DFT-PBEsol predicts that CaSn (Cmmm) (wavelength: 555, thickness: 10) has a lowest principal plasma energy of 2.91 eV, an E$_{p}$,mid/E$_{p}$,max of the three principal plasma energies of 0.80, a R at 555 nm of 50 %, a quasi-static Q$_{LSPR}$ (−ε$_{1}$/ε$_{2}$) at 555 nm of 0.10, a L* colour parameter of 77 and a color coordinate a* of 3.

DFT-r2SCAN predicts that LiCaAg (Pnma) has a lowest principal plasma energy of 4.03 eV, an integrated solar absorptance A$_{sol}$ of an optically flat surface of 22 %, a quasi-static Q$_{LSPR}$ (−ε$_{1}$/ε$_{2}$) at 350 nm of 1.33, a R at 350 nm of 57 %, a daylight transmittance at a film thickness of 10 nm of 52 % and a polarization contrast in reflectance at 350 nm of 4 points.

DFT-r2SCAN gives AcAu$_{2}$ (P6/mmm) a lowest principal plasma energy of 4.38 eV, an integrated solar absorptance A$_{sol}$ of an optically flat surface of 33 %, a quasi-static Q$_{LSPR}$ (−ε$_{1}$/ε$_{2}$) at 633 nm of 1.38, a R at 633 nm of 75 % and a daylight transmittance at a film thickness of 10 nm of 45 %.

DFT-r2SCAN gives NaIrO$_{3}$ (Cmcm) a lowest principal plasma energy of 0.37 eV, an integrated solar absorptance A$_{sol}$ of an optically flat surface of 63 %, a quasi-static Q$_{LSPR}$ (−ε$_{1}$/ε$_{2}$) at 633 nm of 0.00, a R at 633 nm of 13 % and a daylight transmittance at a film thickness of 10 nm of 65 %.

DFT-r2SCAN predicts that K5As4 (C2/m) has a lowest principal plasma energy of 0.33 eV, an integrated solar absorptance A$_{sol}$ of an optically flat surface of 78 %, a quasi-static Q$_{LSPR}$ (−ε$_{1}$/ε$_{2}$) at 633 nm of 0.00, a R at 633 nm of 20 %, a daylight transmittance at a film thickness of 10 nm of 65 % and a polarization contrast in reflectance at 633 nm of 18 points.

DFT-r2SCAN predicts that NaW$_{2}$O$_{6}$ (I4/mmm) has a lowest principal plasma energy of 4.53 eV, an integrated solar absorptance A$_{sol}$ of an optically flat surface of 42 %, a quasi-static Q$_{LSPR}$ (−ε$_{1}$/ε$_{2}$) at 633 nm of 1.30, a R at 633 nm of 53 %, a daylight transmittance at a film thickness of 10 nm of 98 % and a polarization contrast in reflectance at 633 nm of 8 points.

DFT-PBEsol gives Ba$_{2}$BiSb$_{2}$ (Immm) (wavelength: 1550, thickness: 10) a lowest principal plasma energy of 1.24 eV, an E$_{p}$,mid/E$_{p}$,max of the three principal plasma energies of 0.51, a R at 1550 nm of 48 %, a quasi-static Q$_{LSPR}$ (−ε$_{1}$/ε$_{2}$) at 1550 nm of 0.24, a L* colour parameter of 76 and a color coordinate a* of 0.00.

r2SCAN+rVV10 predicts that BiNbSe2 (P-6m2) (wavelength: 633, thickness: 10) has a lowest principal plasma energy of 1.49 eV, a R at 633 nm of 41 %, a quasi-static Q$_{LSPR}$ (−ε$_{1}$/ε$_{2}$) at 633 nm of 0.00, a L* colour parameter of 69, a color coordinate a* of 3 and a b* component in CIE L*a*b* color space of -7.

DFT-r2SCAN gives ZrHSe (R$\bar{3}$m) (wavelength: 1064, thickness: 10) a lowest principal plasma energy of 0.56 eV, an E$_{p}$,mid/E$_{p}$,max of the three principal plasma energies of 1, a R at 1064 nm of 41 %, a quasi-static Q$_{LSPR}$ (−ε$_{1}$/ε$_{2}$) at 1064 nm of 0.00, a L* colour parameter of 66 and a color coordinate a* of 0.00.

DFT-PBE gives MgPdAl (Pnma) (wavelength: 633, thickness: 10) a lowest principal plasma energy of 5.12 eV, a R at 633 nm of 76 %, a quasi-static Q$_{LSPR}$ (−ε$_{1}$/ε$_{2}$) at 633 nm of 1.21, a L* colour parameter of 87, a color coordinate a* of 2 and a b* component in CIE L*a*b* color space of 17.

DFT-r2SCAN gives SrMg$_{2}$Ir$_{2}$ (I4/mmm) (wavelength: 633, thickness: 10) a lowest principal plasma energy of 1.06 eV, an E$_{p}$,mid/E$_{p}$,max of the three principal plasma energies of 0.46, a R at 633 nm of 54 %, a quasi-static Q$_{LSPR}$ (−ε$_{1}$/ε$_{2}$) at 633 nm of 0.00, a L* colour parameter of 79 and a color coordinate a* of -1.

r2SCAN+rVV10 gives AcGaO (Cmcm) a lowest principal plasma energy of 0.51 eV, an integrated solar absorptance A$_{sol}$ of an optically flat surface of 55 %, a quasi-static Q$_{LSPR}$ (−ε$_{1}$/ε$_{2}$) at 1064 nm of 1.85, a R at 1064 nm of 67 %, a daylight transmittance at a film thickness of 10 nm of 49 % and a polarization contrast in reflectance at 1064 nm of 67 points.

r2SCAN+rVV10 gives Cs$_{2}$Pd$_{3}$Bi$_{3}$ (P$\bar{6}$m2) (wavelength: 633, thickness: 10) a lowest principal plasma energy of 1.31 eV, an energy width ΔE of the transparent range above the lowest plasmon resonance of 0.00 eV, a R at 633 nm of 42 %, a quasi-static Q$_{LSPR}$ (−ε$_{1}$/ε$_{2}$) at 633 nm of 0.00, a L* colour parameter of 66 and a color coordinate a* of 8.

DFT-r2SCAN predicts that Sr2Pt (Fm-3m) has a lowest principal plasma energy of 1.60 eV, an integrated solar absorptance A$_{sol}$ of an optically flat surface of 43 %, a quasi-static Q$_{LSPR}$ (−ε$_{1}$/ε$_{2}$) at 633 nm of 0.79, a R at 633 nm of 68 % and a daylight transmittance at a film thickness of 10 nm of 46 %.

DFT-PBE predicts that tantalum diantimonide (C2/m) (wavelength: 633, thickness: 10) has a lowest principal plasma energy of 1.32 eV, a R at 633 nm of 52 %, a quasi-static Q$_{LSPR}$ (−ε$_{1}$/ε$_{2}$) at 633 nm of 0.00, a L* colour parameter of 77, a color coordinate a* of 0.00 and a b* component in CIE L*a*b* color space of -1.

DFT-r2SCAN predicts that CaPt$_{2}$O$_{4}$ (P4$_{2}$/mmc) has a lowest principal plasma energy of 2.40 eV, an integrated solar absorptance A$_{sol}$ of an optically flat surface of 45 %, a quasi-static Q$_{LSPR}$ (−ε$_{1}$/ε$_{2}$) at 633 nm of 0.53, a R at 633 nm of 43 %, a daylight transmittance at a film thickness of 10 nm of 82 % and a polarization contrast in reflectance at 633 nm of 44 points.

DFT-r2SCAN gives LiSb$_{2}$ (P4/mmm) a lowest principal plasma energy of 8.01 eV, an integrated solar absorptance A$_{sol}$ of an optically flat surface of 9 %, a quasi-static Q$_{LSPR}$ (−ε$_{1}$/ε$_{2}$) at 300 nm of 2.23, a R at 300 nm of 71 %, a daylight transmittance at a film thickness of 10 nm of 28 % and a polarization contrast in reflectance at 300 nm of 23 points.

r2SCAN+rVV10 predicts that NaC$_{8}$ (R3m) has a lowest principal plasma energy of 1.05 eV, an integrated solar absorptance A$_{sol}$ of an optically flat surface of 45 %, a quasi-static Q$_{LSPR}$ (−ε$_{1}$/ε$_{2}$) at 633 nm of 6.87 and a R at 633 nm of 63 %.

DFT-PBEsol gives CaMg$_{6}$B$_{2}$ (P3m1) (wavelength: 800, thickness: 10) a lowest principal plasma energy of 3.31 eV, a R at 800 nm of 88 %, a quasi-static Q$_{LSPR}$ (−ε$_{1}$/ε$_{2}$) at 800 nm of 2.01, a L* colour parameter of 94, a color coordinate a* of 0.00 and a b* component in CIE L*a*b* color space of 2.

DFT-r2SCAN predicts that LiInSb (F$\bar{4}$3m) (wavelength: 250, thickness: 10) has a lowest principal plasma energy of 5.23 eV, a lowest plasmon energy of 12.73 eV, a R at 250 nm of 64 %, a quasi-static Q$_{LSPR}$ (−ε$_{1}$/ε$_{2}$) at 250 nm of 1.18, a L* colour parameter of 76 and a color coordinate a* of -15.

DFT-PBEsol gives SrPd$_{2}$Be$_{2}$ (I4/mmm) (wavelength: 633, thickness: 10) a lowest principal plasma energy of 3.21 eV, a R at 633 nm of 71 %, a quasi-static Q$_{LSPR}$ (−ε$_{1}$/ε$_{2}$) at 633 nm of 0.96, a L* colour parameter of 84, a color coordinate a* of 0.00 and a b* component in CIE L*a*b* color space of 16.

DFT-PBE predicts that ThSbTe (P4/nmm) (wavelength: 633, thickness: 10) has a lowest principal plasma energy of 1.15 eV, a R at 633 nm of 38 %, a quasi-static Q$_{LSPR}$ (−ε$_{1}$/ε$_{2}$) at 633 nm of 0.00, a L* colour parameter of 71, a color coordinate a* of -3 and a b* component in CIE L*a*b* color space of -4.

DFT-PBEsol predicts that BaPtP (P2$_{1}$3) (wavelength: 532, thickness: 10) has a lowest principal plasma energy of 1.75 eV, an E$_{p}$,mid/E$_{p}$,max of the three principal plasma energies of 1, a R at 532 nm of 42 %, a quasi-static Q$_{LSPR}$ (−ε$_{1}$/ε$_{2}$) at 532 nm of 0.00, a L* colour parameter of 72 and a color coordinate a* of 0.00.

DFT-r2SCAN gives HfTi$_{3}$N$_{4}$ (Pm$\bar{3}$m) a lowest principal plasma energy of 7.64 eV, an integrated solar absorptance A$_{sol}$ of an optically flat surface of 22 %, a quasi-static Q$_{LSPR}$ (−ε$_{1}$/ε$_{2}$) at 633 nm of 4.35, a R at 633 nm of 88 %, a polarization contrast in reflectance at 633 nm of 0 points and an E$_{p}$,mid/E$_{p}$,max of the three principal plasma energies of 1.